Computed values

At the B3LYP level, ordered NiBr0.5Cl1.5 (P1) (P1 order with 36% unlike pairs) (remark: doubtful: it includes the strain energy of another functional's geometry) shows a ΔE relative to the P1 ordered structure (50% unlike pairs) of -0.725 meV per atom.